Calculated properties

Calculations on barium nitride in R3̄c with r2SCAN+rVV10 yield a magnetization M of 0.00 μB per atom.
With r2SCAN+D4, we obtain for zirconium triiodide in R32 a magnetization M of 0.00 μB per atom.
Calculations on RuNbO4 in Cmmm with r2SCAN meta-GGA yield a magnetization M of 0.00 μB per atom.
With r2SCAN+rVV10, we obtain for 1T-silicon ditelluride a magnetization M of 0.00 μB per atom.
Calculations on Ca₂MnReO₆ in R3 with r2SCAN meta-GGA yield a magnetization M of 0.00 μB per atom.
With r2SCAN meta-GGA, we obtain for PbHf₂O₅ in C2/m a magnetization M of 0.00 μB per atom.
Calculations on GeSbI in P3m1 with r2SCAN+D4 yield a magnetization M of 0.00 μB per atom.
Calculations on YAgZn₂Te₄ in P3m1 with r2SCAN+rVV10 yield a magnetization M of 0.00 μB per atom.
With r2SCAN meta-GGA, we obtain for TaNi4P2 in P42/mnm a magnetization M of 0.00 μB per atom.
Calculations on SrLaFe₂O₆ in R3̄ with r2SCAN meta-GGA yield a magnetization M of 0.40 μB per atom.
With r2SCAN meta-GGA, we obtain for U₂SbN₂ in I4/mmm a magnetization M of 0.60 μB per atom.
With r2SCAN meta-GGA, we obtain for LaThAl₂ in I4̄m2 (remark: the magnetic order is undecided) a magnetization M of 0.00 μB per atom.
With r2SCAN+rVV10, we obtain for silver telluride in P2₁2₁2₁ a magnetization M of 0.00 μB per atom.
Calculations on CIPSe in P3̄1c with r2SCAN meta-GGA yield a magnetization M of 0.00 μB per atom.
Calculations on IrTeBr in Pnma with optB86b-vdW yield a magnetization M of 0.00 μB per atom.
Calculations on Ag6Mg2Ni3O8 in P2/m with r2SCAN meta-GGA (remark: the magnetic order is undecided) yield a magnetization M of 0.00 μB per atom.
Calculations on Ca₂MnTaO₆ in P2₁/m with r2SCAN meta-GGA yield a magnetization M of 0.00 μB per atom.
Calculations on Rb3SiTe4 in Cmcm with r2SCAN+rVV10 yield a magnetization M of 0.12 μB per atom.
With r2SCAN meta-GGA, we obtain for Ta3W4Mo2As in P4/nmm a magnetization M of 0.00 μB per atom.
Calculations on K₅Mo₁₁O₃₁ in P2 with r2SCAN+U (remark: the magnetic order is undecided) yield a magnetization M of 0.15 μB per atom.
Calculations on barium hexafluorosilicate in F4̄3m with PBE0 yield a magnetization M of 0.00 μB per atom.
Calculations on vacancy-ordered double perovskite rubidium hexachlorotellurate in Fm3̄m with r2SCAN meta-GGA yield a magnetization M of 0.00 μB per atom.
With HSE06 hybrid DFT, we obtain for In₂Ti₂O₅ in C2/m a magnetization M of 0.00 μB per atom.
With HSE06 hybrid DFT, we obtain for K₂AuP in Cmcm a magnetization M of 0.00 μB per atom.